4H-silicon carbide, Mg_Si-B_Si complex, in its lowest form at each charge
functional: DD-r2SCAN
remark: the spin is unsure; not checked against measurements
relaxation volume (charge -1, Fermi level at the valence band top): 1.1 Å³
relaxation volume (charge -1, Fermi level at the conduction band bottom): 0.6 Å³
slope of the formation energy with tensile biaxial strain in the (001) plane (charge -1, Fermi level at the valence band top): 32 meV/%
slope of the formation energy with tensile strain under uniaxial stress along [100] (charge -1, Fermi level at the valence band top, minimum over orientations): 1 meV/%
slope of the formation energy with tensile strain under uniaxial stress along [100] (charge -1, Fermi level at the valence band top, maximum over orientations): 32 meV/%

aqueous-phase Si–N bond cleavage of Si(OSiH3)3–NHSiH3 (silicon oxynitride cluster) by HF2⁻ in the presence of NH4⁺, 3 further explicit waters, etchant at 1 mol/L, its parts already together, associative path
functional: ωB97M-V/C-PCM//B3LYP-D4
remark: this method missed its lab check; the change with temperature is unreliable; ωB97M-V's Si-N barriers are far below those from measured etch rates
log10 of the Eyring rate per bond in s⁻¹ (80 °C, 1 mol/L of preassociated etchant): 2.0

initially bare monoclinic ZrO2 (-111) surface at a HCl coverage of 3.0 nm⁻², removal of one surface atom as H2O(g), 1.33 nm² cell
functional: RPBE//r2SCAN+rVV10
remark: not checked against measurements; a rebuilt layer, which a real surface needn't reach; an upper bound
removal energy (at the easiest site found, with any ligands taken from the surface): 0.73 eV

CH3F on the Si-terminated ZrSi2(021) surface (axes c < a < b)
functional: r2SCAN+rVV10//rev-vdW-DF2
remark: the same calculation in rev-vdW-DF2 missed its lab check
adsorption energy (negative if bound): -0.37 eV
formation energy (against CH4(g), HF(g) and H2(g)): 0.83 eV

aqueous-phase reaction SiF3-Si(GeH3)3 + H2O (Si–Si cleavage, SiGe cluster model), 3 further explicit waters, in pure water, associative path
functional: ωB97M-V/SMD//B3LYP-D4
remark: this method missed its lab check
gas-phase electronic part of the Gibbs energy barrier at 25 °C: 106.1 kJ/mol
continuum solvation part of the Gibbs energy barrier at 25 °C: -81.0 kJ/mol
zero-point part of the Gibbs energy barrier at 25 °C: 3.5 kJ/mol
thermal enthalpy part of the Gibbs energy barrier at 25 °C: -2.9 kJ/mol
entropic (-TΔS) part of the Gibbs energy barrier at 25 °C: 52.2 kJ/mol

Mo(C6H6)2 adsorbed on the silicon-terminated (112) face of tetragonal MoSi2 already covered with 4.8 hydrogen atoms per square nanometer, 1.65 nm² cell
functional: rev-vdW-DF2
longest Mo-C bond length within the adsorbate: 2.31 Å
C-C bond length within the adsorbate: 1.42 Å

Nb(110) surface carrying 9.8 adsorbed iodine atoms per nm², with no termination before adsorption, 0.92 nm² cell
functional: r2SCAN+rVV10
remark: a rebuilt layer, which a real surface needn't reach; from a provisional projection
mean ICOHP of the intact back bonds to Nb before the modification (lifted surface Nb bonded to 5 I of the added atoms): -2.20 eV
mean ICOHP of the intact back bonds to Nb after the modification (lifted surface Nb bonded to 5 I of the added atoms): -1.34 eV

an N vacancy with added O near the interface of Si3N4 on the polar faces of GaN, 3.9 Å into the GaN from interface 1, the Ga face, (0001), of GaN against Si3N4
functional: r2SCAN
remark: one site in one model; not checked against measurements
binding energy (positive if bound) relative to a free O atom (charge +1 before and after): 8.15 eV
binding energy (positive if bound) relative to a free O atom (Fermi level at the VBM of GaN): 8.15 eV
binding energy (positive if bound) relative to a free O atom (Fermi level at mid-gap of GaN): 8.15 eV
binding energy (positive if bound) relative to a free O atom (Fermi level at the CBM of GaN): 7.95 eV

CH2NH on the (101) face of Al/Cu-terminated θ-CuAl2
functional: optB88-vdW//rev-vdW-DF2
remark: the same calculation in rev-vdW-DF2 missed its lab check on binding energies
harmonic free energy of adsorption at 10 Pa (200 °C): -0.36 eV
harmonic free energy of adsorption at 10 Pa (300 °C): -0.09 eV
harmonic free energy of adsorption at 10 Pa (400 °C): 0.18 eV

MoO2Cl2 on Si/Mo(321) at an Si precoverage of 5.4 atoms/nm², 1.11 nm² cell
functional: r2SCAN+rVV10//rev-vdW-DF2
remark: the same calculation in rev-vdW-DF2 missed its lab check on clean surfaces; it may split as it lands; an adsorbed state may be short-lived
change in adsorption energy from the clean surface (positive if weaker): 2.46 eV

free-standing (011)-oriented film of polar orthorhombic HfO2 (Pmn21, 5 cation layers thick), indexed on a 3.4 × 5.1 × 3.8 Å cell, at -3% biaxial strain, bare, faces named by its polarization as cut
functional: r2SCAN+rVV10
remark: not checked against measurements; the film left that phase as it relaxed, and what it became depends on the search
mean bond length of O bound to 2 cations (at the polarization's negative face): 1.97 Å
mean Bader charge of O bound to 2 cations (at the polarization's negative face): -1.22 e
mean bond length of O bound to 3 cations (at the polarization's negative face): 2.10 Å
mean Bader charge of O bound to 3 cations (at the polarization's negative face): -1.32 e
mean bond length of O bound to 4 cations (at the polarization's negative face): 2.17 Å
mean Bader charge of O bound to 4 cations (at the polarization's negative face): -1.35 e

R-3c α-Ga2O3 with 1.56% Ta_Ga (Ta concentration 6.5×10²⁰ cm⁻³), periodic array of neutral dopants, at the undoped r2SCAN lattice, site symmetry 1, no spin-orbit coupling
functional: LAK on r2SCAN geometries
remark: not checked against measurements; another form is close in energy, and other methods may prefer it
dopant scattering potential for electrons (rms matrix element times cell volume, between states 0.59 Å⁻¹ apart and 1.04 eV from the band edge): 31 eV Å³

α-beryllium oxide, Rh_Be
functional: DD-RSH-CAM
distance from the Rh atom to its nearest neighbour, O (charge -3): 2.00 Å
displacement of the Rh atom from the lattice site (charge -3): 0.40 Å

SiO2/Si3N4, O atom (bonded to 3 Si at 1.74 to 1.96 Å; 4.2 Å from the defect's centre; 1.8 Å into the amorphous SiO2 from the interface) at an O vacancy (charge +2; 5.1 Å into the amorphous SiO2 from the interface) in a stack
functional: PBEsol ΔSCF on HSE06 geometries
remark: atoms' shifts narrowly missed their lab check; one small model of the interface; a final state kept from drawing electrons into an empty level
core-level O 1s binding-energy shift (relative to the same atom without the defect): 2.71 eV
initial-state part of the O 1s shift (relative to the same atom without the defect): 3.22 eV
final-state (screening) part of the O 1s shift (relative to the same atom without the defect): -0.51 eV

single Hf atom on freestanding h-BN monolayer with a 21.8° tilt grain boundary of pentagon-heptagon (5-7) pairs containing N-N bonds
functional: r2SCAN+rVV10
remark: not checked against measurements; the highest hop lies on one face, not in the crossing; assumes that the spin changes freely
barrier to pass through the sheet from its deepest site: 4.19 eV

otherwise H-covered Si(110), band of the scissor of SiH2 bonded to C and Ge (one mode per cell) at the reacting site after the step SiH3CH3(g) → SiH2CH3* + H* (at two bonded surface atoms (bare Ge and bare Ge)), 1.3 nm² cell
functional: PBEsol
remark: not checked against measurements; the product may have lower forms; rough, from few k-points
infrared intensity (per cell, summed over both in-plane directions): 140 km/mol